First-principles data

Si: the Si(001) surface with 2 O and 4 H added, and 2 Si removed, structure f72c35; PBEsol; E − E$_{start}$: 0.44 eV